Computed values

[r²SCAN+rVV10 with HSE06 band edges] GaAlSb2 (P-4m2), carbon-for-aluminum substitution, an ordered alloy (remark: this method missed its lab check on levels): ZPL for capture of a valence-band hole (initial charge state 0) = 0.67 eV, relaxation energy E_rel (hole capture, initial charge 0) = 0.08 eV, PL FWHM (300 K, hole capture, initial charge 0) = 0.15 eV
[r²SCAN with HSE06 band edges] Aurivillius-phase SrBi2Ta2O9 (Cmc21), Ir on Sr's site: ZPL position for electron capture by a center of charge +2 = 2.13 eV, Franck–Condon shift for electron capture at charge +2 = 1.12 eV, average phonon energy ⟨ħω⟩ for electron trapping at a defect of charge +2 = 58 meV, classical barrier for nonradiative electron capture in the +2 charge state = 0.23 eV, photoluminescence linewidth at 300 K for recombination of a conduction-band electron with the defect in charge state +2 = 0.67 eV
[hybrid DFT (HSE06)] ScAl7N8 (Cm), Mn on Al's site, an ordered alloy, on the 2a site with 4 N neighbours at a mean 1.91 Å (remark: this method missed its lab check on levels): ZPL position for electron capture by a center of charge 0 = 3.25 eV, Franck–Condon shift for electron capture at charge 0 = 0.96 eV, average phonon energy ⟨ħω⟩ for electron trapping at a defect of charge 0 = 73 meV, lower-bound Huang-Rhys factor for capture of an electron by the defect with charge 0 = 13.2, classical barrier for nonradiative electron capture in the 0 charge state = 1.37 eV, luminescence band maximum for radiative capture of an electron by the defect with charge 0 = 2.29 eV
[r²SCAN with HSE06 band edges] ordered inverse spinel dizinc stannate (P4_122), copper interstitial defect (remark: a lower state may be missing): ZPL for capture of a valence-band hole (initial charge state +1) = 1.76 eV
[r²SCAN with HSE06 band edges] MgZn3Se4 (P-43m), aluminum interstitial defect, an ordered alloy (remark: a lower state may be missing; the guest may have taken a host atom's site): ZPL position for electron capture by a center of charge +2 = 1.33 eV, Franck–Condon shift for electron capture at charge +2 = 0.53 eV, average phonon energy ⟨ħω⟩ for electron trapping at a defect of charge +2 = 27 meV, lower-bound Huang-Rhys factor for capture of an electron by the defect with charge +2 = 19.7, classical barrier for nonradiative electron capture in the +2 charge state = 0.30 eV, photoluminescence linewidth at 300 K for recombination of a conduction-band electron with the defect in charge state +2 = 0.41 eV
[r²SCAN with HSE06 band edges] magnesium aluminium oxide spinel, silicon interstitial defect (remark: a lower state may be missing; an unsure finite-size correction): ZPL for capture of a valence-band hole (initial charge state +2) = 4.04 eV, relaxation energy E_rel (hole capture, initial charge +2) = 2.80 eV, PL FWHM (300 K, hole capture, initial charge +2) = 1.08 eV
[r²SCAN with HSE06 band edges] Al8SbAs7 (F-43m), Ta on Al's site, an ordered alloy, on the 16e site with 4 As neighbours at a mean 2.48 Å: ZPL position for electron capture by a center of charge +1 = 0.89 eV, Franck–Condon shift for electron capture at charge +1 = 0.12 eV, average phonon energy ⟨ħω⟩ for electron trapping at a defect of charge +1 = 38 meV, lower-bound Huang-Rhys factor for capture of an electron by the defect with charge +1 = 3.2, classical barrier for nonradiative electron capture in the +1 charge state = 1.19 eV, photoluminescence linewidth at 300 K for recombination of a conduction-band electron with the defect in charge state +1 = 0.20 eV
[r²SCAN with HSE06 band edges] rhombohedral YOF (R-3m), Au on Y's site: ZPL position for electron capture by a center of charge -1 = 3.49 eV, Franck–Condon shift for electron capture at charge -1 = 1.67 eV, average phonon energy ⟨ħω⟩ for electron trapping at a defect of charge -1 = 53 meV, lower-bound Huang-Rhys factor for capture of an electron by the defect with charge -1 = 31.5, classical barrier for nonradiative electron capture in the -1 charge state = 0.49 eV, photoluminescence linewidth at 300 K for recombination of a conduction-band electron with the defect in charge state -1 = 0.80 eV
[DD-RSH-CAM] Al7BN8 (Cm), cerium-for-boron substitution, an ordered alloy (remark: not checked against measurements): ZPL position for electron capture by a center of charge +1 = 3.12 eV, Franck–Condon shift for electron capture at charge +1 = 0.92 eV, average phonon energy ⟨ħω⟩ for electron trapping at a defect of charge +1 = 89 meV, lower-bound Huang-Rhys factor for capture of an electron by the defect with charge +1 = 10.4, classical barrier for nonradiative electron capture in the +1 charge state = 1.31 eV, luminescence band maximum for radiative capture of an electron by the defect with charge +1 = 2.20 eV
[r²SCAN+rVV10 with HSE06 band edges] arsenic(III) selenide (C2/m), vanadium-for-arsenic substitution, on the 4i site with 6 Se neighbours at a mean 2.68 Å (remark: a charge may not be stable; this method missed its lab check on levels): ZPL for capture of a valence-band hole (initial charge state -1) = 0.80 eV, relaxation energy E_rel (hole capture, initial charge -1) = 0.15 eV, PL FWHM (300 K, hole capture, initial charge -1) = 0.20 eV
[r²SCAN+rVV10 with HSE06 band edges] Ge4SeS3 (P-1), palladium-for-germanium substitution, an ordered alloy, on the 2i site with 2 S + 1 Se neighbours at a mean 2.48 Å (remark: a charge may not be stable): ZPL for capture of a valence-band hole (initial charge state -2) = 0.82 eV, relaxation energy E_rel (hole capture, initial charge -2) = 0.24 eV, classical barrier for nonradiative hole capture in charge state -2 = 0.34 eV
[DD-RSH-CAM] GaAl3P4 (P-43m), vanadium-for-gallium substitution, an ordered alloy (remark: this method missed its lab check on levels): ZPL for capture of a valence-band hole (initial charge state -1) = 1.84 eV, relaxation energy E_rel (hole capture, initial charge -1) = 0.23 eV, average phonon energy ⟨ħω⟩ for hole trapping at a defect of charge -1 = 42 meV, Huang–Rhys factor S (lower bound, hole capture, q = -1) = 5.6, classical barrier for nonradiative hole capture in charge state -1 = 2.76 eV, peak photon energy emitted if hole capture by the -1 charge state is radiative = 1.61 eV
[DD-RSH-CAM] Mg3CdTe4 (P-43m), Sc on Mg's site, an ordered alloy (remark: this method missed its lab check on levels): ZPL for capture of a valence-band hole (initial charge state 0) = 2.44 eV, relaxation energy E_rel (hole capture, initial charge 0) = 0.32 eV, average phonon energy ⟨ħω⟩ for hole trapping at a defect of charge 0 = 22 meV, Huang–Rhys factor S (lower bound, hole capture, q = 0) = 14.7, classical barrier for nonradiative hole capture in charge state 0 = 3.51 eV, peak photon energy emitted if hole capture by the 0 charge state is radiative = 2.12 eV
[DD-RSH-CAM] MgZn7Se8 (F-43m), nitrogen interstitial defect, an ordered alloy (remark: a lower state may be missing; this method missed its lab check on levels): ZPL for capture of a valence-band hole (initial charge state -1) = 2.15 eV, relaxation energy E_rel (hole capture, initial charge -1) = 0.95 eV, average phonon energy ⟨ħω⟩ for hole trapping at a defect of charge -1 = 31 meV, classical barrier for nonradiative hole capture in charge state -1 = 0.38 eV, peak photon energy emitted if hole capture by the -1 charge state is radiative = 1.20 eV, PL FWHM (300 K, hole capture, initial charge -1) = 0.55 eV
[DD-RSH-CAM] argutite (germanium oxide), vanadium-for-germanium substitution (remark: this method missed its lab check on levels): ZPL for capture of a valence-band hole (initial charge state -1) = 3.03 eV, relaxation energy E_rel (hole capture, initial charge -1) = 1.02 eV, average phonon energy ⟨ħω⟩ for hole trapping at a defect of charge -1 = 91 meV, Huang–Rhys factor S (lower bound, hole capture, q = -1) = 11.1, classical barrier for nonradiative hole capture in charge state -1 = 1.00 eV, peak photon energy emitted if hole capture by the -1 charge state is radiative = 2.02 eV
[hybrid DFT (HSE06)] InAl3P4 (P-43m), bismuth-for-aluminum substitution, an ordered alloy: ZPL position for electron capture by a center of charge +1 = 1.25 eV, Franck–Condon shift for electron capture at charge +1 = 0.20 eV, average phonon energy ⟨ħω⟩ for electron trapping at a defect of charge +1 = 42 meV, lower-bound Huang-Rhys factor for capture of an electron by the defect with charge +1 = 4.7, classical barrier for nonradiative electron capture in the +1 charge state = 1.39 eV, luminescence band maximum for radiative capture of an electron by the defect with charge +1 = 1.05 eV